Ti2WAl (space group Fm-3m) | HSE | calculated energy band gap: 0.00 eV
tetragonal Co4FeGa8Ru (space group P4/mmm, No. 123) | PET-OMat-S (machine-learned potential) | cell volume per atom: 13.7 Å3/atom